{"formula": "N2H4 adsorbate on W(110)", "xc": "detailed balance with unit sticking on optB88-vdW//rev-vdW-DF2", "remark": "the same calculation in rev-vdW-DF2 missed its lab check on binding energies", "log₁₀ of the desorption rate coefficient in s⁻¹ at 200 °C": -1.1, "log₁₀ of the desorption rate coefficient in s⁻¹ at 300 °C": 2.0, "log₁₀ of the desorption rate coefficient in s⁻¹ at 400 °C": 4.2}
{"formula": "loss of the cyclo-CH2CHCHCHCHCH ligand from Ru(cyclo-CH2CHCHCHCHCH)(C6H6)* to the Ru(0001) surface, leaving Ru(C6H6)*", "xc": "harmonic transition-state theory on optB88-vdW//rev-vdW-DF2", "remark": "the same calculation in rev-vdW-DF2 missed its lab check on barriers; the barrier may be far too high, as the path may not begin at the reactant's lowest pose", "200 °C forward rate constant, log10(k/s⁻¹)": 6.3, "300 °C forward rate constant, log10(k/s⁻¹)": 7.7, "400 °C forward rate constant, log10(k/s⁻¹)": 8.7, "log10(k_rev/s⁻¹) at 300 °C, per site at unit coverages": 1.2}
{"formula": "InGaZnO4", "sg": "P2/m", "case": "Hf on In's site next to Zn on Ga's site, with its cations ordered, in its lowest form at each charge", "xc": "r2SCAN", "remark": "not checked against measurements", "relaxation volume in charge state 0 [Å³]": 1.2, "formation energy sensitivity to equibiaxial tensile strain in the (001) plane for the defect with charge 0, ∂E_form/∂ε [meV/%]": -17, "∂E_form/∂ε for [100] uniaxial loading with free lateral relaxation, tensile strain positive, charge 0 [meV/%]": -6}
{"formula": "*Ti(NH3)Cl4 → *Ti(NH3)Cl3 + *Cl on the N/Ti-terminated TiN(100) facet", "xc": "harmonic transition-state theory on rev-vdW-DF2", "remark": "this method missed its lab check on barriers", "200 °C forward rate constant, log10(k/s⁻¹)": 2.1, "300 °C forward rate constant, log10(k/s⁻¹)": 4.0, "400 °C forward rate constant, log10(k/s⁻¹)": 5.2}